DFT results

Within r2SCAN on r2SCAN+rVV10 geometries, reacted SiF4 (split into F3Si (on Co) and F (on Si)) on adsorbate-free (111) surface of CoSi2 with Si/Co/Si as its top three atomic layers (adsorption density 0.91 nm⁻²) (remark: other products may be lower) is found to have a Φ_(surface+adsorbate) of 6.03 eV.
Within r²SCAN, Ni at the Ti position (Ni_Ti) in Al3 Ti1 (#139) (D0₂₂ phase) is found to have a defect relaxation volume (256-site supercell) of -6.6 Å³, a d_min(defect–Al) of 2.62 Å and a Bader charge on the Ni point-defect atom of -1.02 e.
Within DD-PBE0 on HSE06 geometries, interstitial O paired with interstitial O (O_i–O_i) in β-Si3N4 (charge -1, spin 1/2, about C1 symmetry, nucleus: N with 1 N at 1.36 Å and 2 Si at 1.73 to 1.75 Å, 1.36 Å from the atom with the most spin) (remark: the sign means little, as η is near 1) is found to have a ¹⁴N nuclear quadrupole coupling constant of -4.72 MHz.
Hexamethyldisilazane adsorbed on amorphous HfO2 with 6.7 OH per nm² (1.19 nm² cell, gas at 10 Pa) was studied in transition-state theory on optB88-vdW//r2SCAN+rVV10 (remark: not checked against measurements; one patch of a glass that a learned potential made), where its log10 of the fractional coverage of physisorbed or chemisorbed intact molecules in equilibrium with the gas at 250 °C, not counting reactions equals -4.0.
the reactant complex of the gas-phase ligand exchange WO2Cl2 + AlH3 → WH(O)2Cl + AlH2Cl (singlet) was studied in PW6B95-D3(BJ)//ωB97X-D3(BJ) (remark: not checked against measurements), where its 298 K enthalpy referenced to the isolated reactants equals -141.4 kJ mol⁻¹.
Within transition-state theory on r2SCAN+rVV10, bis(ethylcyclopentadienyl)ruthenium adsorbed on a full inhibitor layer of dichlorodimethylsilane (bound by SiMe2Cl2 + H* → SiC2H6Cl* + HCl; 2.8 per nm²) on amorphous SiO2 with 4.1 OH per nm² (1.45 nm² cell) (remark: not checked against measurements; one patch of a glass that a learned potential made; the slab has a lower form; with estimated vibrations) is found to have a log10(k_des/s⁻¹) for molecular desorption at 150 °C of 12.2.
Within HSE, an O vacancy near the interface of amorphous Al2O3 on bixbyite In2O3(001) (2.4 Å into the bixbyite In2O3 from interface 1, total charge +2, reaction: H in the O vacancy + H on a nearby anion → the vacancy + H2) (remark: one path at one site in one model; not checked against measurements) is found to have a backward barrier of 0.17 eV.
A Ga atom (bonded to 5 O at 1.86 to 2.16 Å) in a-In–Ga–Zn–O with cation ratio In:Ga:Zn = 1:4:1 (non-defective cell, melt-quench realization 2) was studied in r2SCAN with semicore states (remark: such values missed their lab check; a learned potential made the glass), where its ⁷¹Ga quadrupole coupling C_Q (eQV_zz/h) equals 12.4 MHz.